DFT results

With r²SCAN+U, we obtain for Sr2Cu2FeAlO7 in Ima2 a dNN(Al–O) of 1.82 Å, a dNN(Fe–O) of 1.88 Å, a dNN(Cu–O) of 1.95 Å and a dNN(Sr–O) of 2.46 Å.